First-principles data

At the PBE level, AlAg (C2/m) shows an avg. NN distance at the Ag site (12 neighbors) of 2.892 Å.
According to PBEsol, Au2AgPt (P2/m) has an avg. NN distance at the Ag site (12 neighbors) of 2.852 Å.